Relaxed structures from a DFT study of these cases:
- bulk wurtzite Ga0.67Sc0.33N; ordered alloy with zigzag chains of the rarer cation, stress-free
- bulk CsCl-type RhAl; stress-free
- a shorted capacitor of wurtzite Ga0.67Sc0.33N (0001) between Al-ended RhAl(001) electrodes; 8 cation planes thick, ordered alloy with zigzag chains of the rarer cation, CsCl-type RhAl strained to fit the film, abrupt single-domain model

They can include metastable forms, forms that only their symmetry keeps from distorting, and reference structures, such as a clean host or a free molecule. Many lattices were held, and may come from another functional. Learned potentials proposed many of the starting structures, and made any amorphous part.

A periodic stack of film and electrode (40 Al, 48 Ga, 72 N, 30 Rh and 24 Sc atoms), relaxed in r2SCAN+rVV10 with its third lattice vector free:
214
Lattice="5.7246 0 0 -2.8623 14.8743 0 -0.0173 -7.3671 32.6341" pbc="T T T"
Ga 2.958 11.715 -0.002
Ga 0.096 13.092 -0.003
N 2.917 1.717 1.904
N 0.051 3.234 1.872
N 2.751 4.967 1.909
N 0.05 6.707 1.865
N 2.915 8.217 1.897
N 2.992 11.718 1.929
N 0.13 13.095 1.928
N -0.044 0.04 2.067
N -0.045 9.901 2.063
Ga 1.893 3.276 2.519
Sc -0.935 4.971 2.494
Ga 1.892 6.658 2.515
Sc 1.992 -0.038 2.57
Ga 4.767 1.709 2.567
Ga -0.962 8.233 2.561
Sc 1.991 9.974 2.565
Ga -0.908 11.594 2.592
Ga 1.953 13.222 2.59
N 4.704 1.781 4.498
N 1.844 3.222 4.465
N 1.843 6.714 4.461
N -1.023 8.158 4.493
N -0.994 11.672 4.527
N 1.868 13.138 4.526
N -0.877 4.97 4.594
N 2.014 0.004 4.66
N 2.013 9.93 4.655
Sc -0.041 0.029 5.129
Sc 2.809 4.969 5.123
Sc -0.041 9.907 5.126
Ga 2.874 1.712 5.164
Ga 0.012 3.298 5.152
Ga 0.012 6.644 5.151
Ga 2.873 8.222 5.162
Ga 2.894 11.618 5.186
Ga 0.033 13.188 5.19
N 2.948 1.78 7.1
N 0.089 3.225 7.091
N 0.09 6.714 7.09
N 2.95 8.156 7.098
N 2.96 11.682 7.116
N 0.098 13.126 7.119
N -0.069 0.021 7.225
N 2.789 4.969 7.211
N -0.069 9.915 7.222
Sc 1.983 0.015 7.706
Sc -0.893 4.969 7.723
Sc 1.983 9.919 7.703
Ga 4.796 -1.673 7.773
Ga 4.783 1.709 7.764
Ga 1.92 3.292 7.775
Ga 1.919 6.646 7.774
Ga -0.94 8.23 7.765
Ga -0.93 11.605 7.771
N 4.73 -1.743 9.705
N 4.719 1.773 9.7
N 1.856 3.227 9.711
N 1.855 6.706 9.711
N -1.006 8.16 9.7
N -0.995 11.674 9.703
N 2.018 0.016 9.802
N -0.86 4.966 9.815
N 2.019 9.915 9.797
Sc -0.026 0.017 10.309
Sc -0.024 9.915 10.309
Ga 2.889 -1.67 10.352
Ga 2.884 1.698 10.362
Ga 0.018 3.292 10.372
Sc 2.835 4.966 10.362
Ga 0.016 6.641 10.371
Ga 2.884 8.235 10.362
Ga 2.891 11.599 10.351
N 2.952 -1.742 12.283
N 2.947 1.761 12.298
N 0.081 3.225 12.308
N 0.08 6.702 12.308
N 2.946 8.169 12.299
N -2.773 11.662 12.283
N -0.062 0.016 12.405
N -0.06 9.908 12.403
N 2.812 4.963 12.472
Ga 4.793 -1.683 12.929
Sc 1.98 0.006 12.924
Sc 1.977 9.92 12.934
Ga -0.933 11.601 12.931
Ga 4.781 1.695 12.964
Ga 1.915 3.268 12.978
Sc -0.87 4.963 12.991
Ga 1.915 6.657 12.974
Ga -0.943 8.231 12.964
N 1.867 -3.193 14.859
N 4.73 -1.758 14.856
N 4.711 1.763 14.898
N 1.836 3.19 14.908
N 1.836 6.738 14.905
N -1.013 8.17 14.899
N 2.01 0.01 15.021
N 2.002 9.918 15.036
N -0.842 4.965 15.111
Ga 0.042 -3.261 15.532
Ga 2.903 -1.683 15.526
Sc -0.047 -0.007 15.5
Sc 2.794 4.965 15.484
Sc -0.053 9.936 15.52
Ga 2.888 1.697 15.577
Ga 0.024 3.245 15.613
Ga 0.024 6.685 15.611
Ga 2.887 8.229 15.574
N 2.996 -1.715 17.448
N 0.134 -3.221 17.454
N 2.958 1.76 17.515
N 2.782 4.974 17.537
N 2.962 8.175 17.509
N -0.044 -0.046 17.577
N 0.084 3.179 17.564
N 0.086 6.754 17.562
N -0.05 9.976 17.608
Sc 1.985 -0.003 18.031
Sc -0.926 4.966 18.001
Sc 1.993 9.937 18.021
Ga 1.954 -3.193 18.238
Ga 4.818 -1.731 18.229
Ga -0.933 1.617 18.275
Ga 1.957 3.3 18.263
Ga 1.957 6.646 18.263
Ga -0.941 8.304 18.282
Al 1.799 -2.465 20.767
Al 4.673 -2.355 20.767
Al 4.648 0.72 20.813
Al 1.834 3.501 20.834
Al 1.833 6.579 20.837
Al -1.095 9.364 20.827
Al -1.088 3.529 20.93
Al -1.089 6.574 20.91
Al 1.813 0.636 20.98
Al 1.822 9.452 20.983
Rh 3.247 -0.91 22.349
Rh 0.377 -3.886 22.381
Rh 3.224 -3.905 22.35
Rh 0.365 -0.893 22.351
Rh 0.389 5.048 22.357
Rh 3.223 5.045 22.426
Rh 0.376 2.106 22.477
Rh 3.237 2.095 22.506
Rh -2.494 7.986 22.514
Rh 0.37 7.985 22.473
Al 1.803 -5.373 23.938
Al 4.662 -5.372 23.949
Al 1.802 -2.383 23.877
Al 4.662 -2.404 23.879
Al -1.057 0.58 23.929
Al 1.801 0.574 23.939
Al -1.053 3.592 23.985
Al 1.801 3.588 23.979
Al -1.055 6.492 23.983
Al 1.797 6.502 23.987
Rh 3.227 -3.888 25.443
Rh 0.366 -0.899 25.443
Rh 3.232 -0.903 25.442
Rh 0.373 -3.892 25.451
Rh 0.372 2.084 25.515
Rh 3.228 2.08 25.509
Rh 0.379 5.042 25.538
Rh 3.235 5.041 25.544
Rh -2.487 8 25.529
Rh 0.365 8.003 25.51
Al 1.794 -2.391 26.906
Al 4.657 -2.4 26.896
Al -1.064 0.609 26.949
Al 1.796 -5.385 26.992
Al 4.662 -5.397 26.956
Al 1.797 0.59 26.985
Al -1.056 3.546 27.045
Al 1.805 3.553 27.055
Al -1.058 6.524 27.059
Al 1.81 6.543 27.051
Rh 0.318 -3.882 28.475
Rh 3.258 -3.886 28.474
Rh 0.319 -0.906 28.469
Rh 3.262 -0.907 28.473
Rh 3.236 2.032 28.578
Rh 0.366 2.055 28.638
Rh 3.247 5.025 28.606
Rh 0.389 5.055 28.607
Rh -2.495 8.029 28.645
Rh 0.373 8.049 28.586
Al 1.793 -2.389 29.697
Al 4.632 -5.435 30.042
Al 1.755 -5.107 30.04
Al 4.684 -2.399 30.037
Al 1.756 0.321 30.03
Al -1.095 0.642 30.035
Al 1.855 3.291 30.145
Al -1.031 3.752 30.086
Al 1.834 6.329 30.093
Al -1.01 6.789 30.147
N 1.775 -4.333 31.837
N 1.775 -0.475 31.821
N 4.636 -5.573 31.914
N -1.088 0.775 31.906
N -0.904 -2.402 31.969
N 1.996 2.748 32.023
N -0.96 4.174 31.958
N 1.903 5.901 31.964
N -0.865 7.324 32.025
Sc 2.75 -2.407 32.438
Sc -0.003 -7.258 32.594
Ga 2.846 -5.796 32.605
Ga -0.037 -4.084 32.563
Ga -0.039 -0.718 32.555
Ga 2.846 0.988 32.597
Sc -0.005 2.46 32.592
